Computed values

| Crystal | Symmetry | Case | Method | Remark | Substitution energy [eV] |
|---|---|---|---|---|---|
| Be2H4BNO3F2 | R3 | point defect Sn(B), on 1 of 4 sublattice sites | r2SCAN-L | doubtful: it includes the strain energy of another functional's geometry | 4.97 |
| BaYAgTe3 | Cmcm | Sr substituting for Ba, 1 in 6 | PET-MAD-S 1.6 (machine-learned potential) | - | 0.54 |
| ZrPtGe | P63mc | Sn substituting for Ge, 1 in 12 | PET-OMat-S (machine-learned potential) | - | 0.46 |
| Mg6RhIn2 | P31m | point defect Al(In), on 1 of 12 sublattice sites | HSE06 | - | 0.41 |
| Pt7Pd | Fm-3m | point defect Ag(Pt) (next to 12 Pt), on 1 of 28 sublattice sites | SevenNet-l3i5 (machine-learned potential) | - | 0.19 |
| Zr4Co7Ge6 | Im-3m | Sr substituting for Zr, 1 in 8 | HSE06 | - | 2.28 |
| Sr2CaRuO6 | P21/c | Ir substituting for Ru, 1 in 4 | r2SCAN | - | 0.50 |
| Ir8In | I4/mmm | point defect Cu(Ir) (next to 2 In and 10 Ir), on 1 of 24 sublattice sites | LDA | doubtful: it includes the strain energy of another functional's geometry | 0.13 |
| thorium aluminum carbide Th2Al2C3 | Pnnm | barium dopant on a thorium site, 1 of 8 replaced | PET-MAD-S 1.6 (machine-learned potential) | - | 3.13 |
| MgLa2Al7 | P-4m2 | point defect Si(Al) (site 2 of 5), on 1 of 28 sublattice sites | WC | doubtful: it includes the strain energy of another functional's geometry | 0.38 |
| LaPd4Ag2 | I4/mmm | point defect Cu(Ag), on 1 of 8 sublattice sites | PBEsol | - | 0.03 |
| Ga4PAs2Sb | P-4m2 | N substituting for As, 1 in 8 | HSE06 | doubtful: it includes the strain energy of another functional's geometry | 1.63 |